Simulation summary

crystal, space group, method, net moment [μB/atom]
cobalt orthosilicate (Co2SiO4), "Fd-3m, cubic", LDA, 0.86